DFT results

Crystal, Symmetry, System, Functional, Surface energy per unit area [J m⁻²]
(101̄4)-oriented MgZr₂N surface, R3̄m, Zr termination above MgN, r²SCAN, 1.4